crystal	system	functional	remark	surface energy [J/m²]
(001) surface of non-polar orthorhombic (Pbcn) HfO2	with water at a chemical potential of -1.5 eV from a free molecule's energy at 0 K, lowest termination found	r2SCAN+rVV10	this method missed its lab check	1.51
(001) surface of tetragonal (P42/nmc) ZrO2	indexed on the primitive cell, bare, lowest termination found	r2SCAN+rVV10	not checked against measurements	1.65
polar orthorhombic Hf0.5Zr0.5O2 (Pca2_1) (101) surface	polar axis c, with water at a chemical potential of -1.0 eV from a free molecule's energy at 0 K, lowest termination found, mean of both sides, with H⁺ taken off on the polarization's positive face and H⁺ added on its negative one	r2SCAN+rVV10	this method missed its lab check	1.22